DFT results

Os3O6BrCl5 (Fmm2) by vdW-DF-cx (remark: doubtful: it includes the strain energy of another functional's geometry) -> ΔH$_{mix}$ relative to OsO$_2$Cl$_2$ (I4/mmm) and OsO$_2$Br$_2$ (I4/mmm) -0.009 meV/atom